Simulation summary

Compound, Space group, Case, Functional, Remark, Computed maximum bandgap in the neighbourhood of the Fermi energy [eV], Computed HOMO-LUMO gap [eV]
SiGe5N8, "Pm, monoclinic", "neutral N vacancy defect (Vac_N) (site 4 of 8), 28-atom host supercell", DFT-PBE, "doubtful: the moment doesn't fit the electron count, so bands are partly filled on this k-mesh", 0.357, 0.000